r2SCAN+SOC run on Pb₂SnS₂Te [P3m1] finished: formation energy = -0.44 eV/atom
EAM (force field) run on MoNi [P4/nmm] (remark: doubtful: it relaxed to a cell whose proportions differ from the given one's by over 8%) finished: G_VRH = 77.31 GPa, VRH-averaged elastic modulus E = 198.9 GPa, second-order elastic constant C11 = 253.3 GPa, second-order elastic constant C12 = 123.3 GPa, second-order elastic constant C13 = 117.1 GPa, second-order elastic constant C33 = 191.5 GPa
HSE06 run on Ca2Sn3 [Immm] (remark: without LO-TO splitting) finished: highest-frequency Γ mode without LO–TO splitting = 190 cm-1
r²SCAN run on Cd₃InGa₂P₃Se₃ [Cm] finished: formation energy = -0.56 eV/atom
SevenNet-l3i5 (machine-learned potential) run on rhombohedral BaTiO3 [R3m], +2.25% uniaxial strain along [11-20] finished: E_strain = 1.091 meV per atom, longitudinal stress in uniaxial tension (+) or compression (−) = 1.646 GPa
HSE06 run on InGaPBi [P3m1] finished: volume = 28.6 Å3/atom
HISS run on Mn₃Sn [Pm3̄m] (remark: not the ground state; without LO-TO splitting) finished: highest-frequency Γ mode without LO–TO splitting = 190 cm-1
PBEsol run on Cd₃Pd [I4/mmm] finished: in-plane ρ0 × λ (⊥ c) = 9.172 10⁻¹⁶ Ω m², product of resistivity and electron mean free path along the c direction = 12.97 10⁻¹⁶ Ω m²
GW (G0W0@r2SCAN) run on SrInGaSnO₆ [R3], on the lattice of SrAlInSnO6 finished: theoretical direct gap Eg,dir = 3.922 eV
HSE06 run on Mg₂RuAl [P6₃/mmc] finished: theoretical band gap = 0.00 eV
HSE06 run on HfScInAl [I4/mmm] finished: lowest zone-center optical phonon frequency (negative if imaginary) = 98.59 cm-1
r²SCAN run on NiAu8 [I4/mmm] finished: DOS within ~0.2 eV of EF = 0.360 states/eV per atom